Within r2SCAN on HSE06 geometries, Fe$_\text{Ga}$-Li$_\text{i}$ in GaN (charge 0, spin 2, about Cs symmetry, nucleus: Ga with 4 N at 1.91 to 1.97 Å, 3.19 Å from the atom with the most spin) (remark: the isotropic part lacks core polarization; in a test radical the isotropic part was over 25% off the all-electron value) is found to have an A$_{iso}$(⁶⁹Ga) of 11.5 MHz and a Ga-69 dipolar hyperfine constant A$_{dip}$ (A∥ = A$_{iso}$ + 2A_dip) of 0.89 MHz.